First-principles data

With r2SCAN+rVV10, we obtain for Zr2TiSe6 (C2/m) an E_vac − E_CBM (monolayer) of 5.38 eV, a monolayer thickness t (top to bottom atomic plane) of 3.20 Å, a layer strain upon isolation from the bulk of 0.0 %, a repeat distance per layer in the bulk of 6.16 Å and a minimum interatomic separation between neighbouring layers of 3.67 Å.